With r2SCAN+U, we obtain for pyrochlore Hg2Mn2SF6 a nearest neighbours (Mn–F) of 2.12 Å and a nearest neighbours (Hg–S) of 2.38 Å. Calculations on SnS (P63mc) with r2SCAN+rVV10 yield a nearest neighbours (Sn–S) of 2.63 Å. With DFT-r2SCAN, we obtain for Ni3Te2 (Ibam) a nearest neighbours (Ni–Te) of 2.50 Å. With r2SCAN+U, we obtain for Na4UMo4O16 (I41/a) a nearest neighbours (Mo–O) of 1.73 Å, a nearest neighbours (Na–O) of 2.34 Å and a nearest neighbours (U–O) of 2.34 Å. Calculations on Zn5Ga (Cmmm) with DFT-r2SCAN yield a nearest neighbours (Zn–Zn) of 2.72 Å and a nearest neighbours (Zn–Ga) of 2.76 Å. Calculations on KZnUN3 (P21/m) with DFT-r2SCAN yield a nearest neighbours (Zn–N) of 1.96 Å, a nearest neighbours (U–N) of 2.14 Å and a nearest neighbours (K–N) of 2.72 Å. Calculations on Li2CuH3 (C2/c) with DFT-r2SCAN yield a nearest neighbours (Cu–H) of 1.60 Å and a nearest neighbours (Li–H) of 1.98 Å. With r2SCAN+rVV10, we obtain for C28H28N2NiO2S4 (P-1) a nearest neighbours (H–C) of 1.08 Å, a nearest neighbours (C–O) of 1.33 Å, a nearest neighbours (N–C) of 1.34 Å, a nearest neighbours (C–C) of 1.39 Å, a nearest neighbours (C–S) of 1.69 Å and a nearest neighbours (N–Ni) of 2.06 Å. With DFT-r2SCAN, we obtain for MnPd2 (C2/m) a nearest neighbours (Mn–Pd) of 2.68 Å and a nearest neighbours (Pd–Pd) of 2.73 Å. Calculations on Zr2PtBe2 (P4/mbm) with DFT-r2SCAN yield a nearest neighbours (Be–Be) of 2.23 Å, a nearest neighbours (Pt–Be) of 2.54 Å and a nearest neighbours (Zr–Be) of 2.60 Å. Calculations on Zr3NiC (Cmcm) with DFT-r2SCAN yield a nearest neighbours (Zr–C) of 2.30 Å and a nearest neighbours (Zr–Ni) of 2.65 Å. Calculations on Cu5FeS4 (Pm) with DFT-r2SCAN yield a nearest neighbours (Cu–S) of 2.26 Å and a nearest neighbours (Fe–S) of 2.27 Å. Calculations on Pd5CuZn2 (Pbam) with DFT-r2SCAN yield a nearest neighbours (Pd–Cu) of 2.52 Å and a nearest neighbours (Pd–Zn) of 2.59 Å. With r2SCAN+U+rVV10, we obtain for CsKCo2Cl8 (P-1) a nearest neighbours (Co–Cl) of 2.17 Å, a nearest neighbours (K–Cl) of 3.11 Å and a nearest neighbours (Cs–Cl) of 3.53 Å. Calculations on Sr8InGa2 (Imm2) with DFT-r2SCAN yield a nearest neighbours (Sr–Ga) of 3.28 Å and a nearest neighbours (Sr–In) of 3.31 Å. With DFT-r2SCAN, we obtain for Hf4FeCu (P4/mmm) a nearest neighbours (Hf–Fe) of 2.73 Å and a nearest neighbours (Hf–Cu) of 2.83 Å.